Crystal & Space group & Theory & Remark & Result \\
\hline
S$_5$Se$_3$Sn$_3$Ta & Pm, no. 6 & SOGGA & doubtful: it includes the strain energy of another functional's geometry & heat of formation -0.52 eV atom⁻¹ \\
Ga$_4$InPSb$_4$ & I$\bar{4}$, no. 82 & PBEsol & - & arithmetic mean of the Voigt and Reuss shear moduli 31.47 GPa; isotropic Young's modulus in the Voigt–Reuss–Hill (VRH) scheme 79.16 GPa; elastic stiffness constant C$_{11}$ 90.04 GPa; elastic stiffness constant C$_{12}$ 33.28 GPa; elastic stiffness constant C$_{13}$ 39.60 GPa \\
Lu$_3$O$_7$Ta & C222$_1$, no. 20 & SevenNet-l3i5 (machine-learned potential) & - & heat of formation -3.46 eV atom⁻¹ \\
CdHfN2 & P3m1 & r2SCAN+rVV10 & - & hole effective mass (harmonic mean over directions) 0.389 m_0 \\